{"formula": "NaOH", "sg": "P4/nmm", "xc": "PBE+D4", "theoretical band gap [eV]": 3.20}